Simulation summary

We ran r2SCAN ΔSCF on r2SCAN+rVV10 geometries on an O atom (bonded to C) of intact adsorbed CoCp(CO)2 on bare amorphous InGaZnO4 (coverage 0.86 per nm²) (remark: not checked against measurements; one small patch, and a learned potential made the glass; a bond of the surface opens) and found that its core-level O 1s binding-energy shift (relative to O bonded to C in gaseous CoCp(CO)2) is 0.14 eV, its initial-state part of the O 1s shift (relative to O bonded to C in gaseous CoCp(CO)2) is 1.20 eV and its final-state (screening) part of the O 1s shift (relative to O bonded to C in gaseous CoCp(CO)2) is -1.06 eV.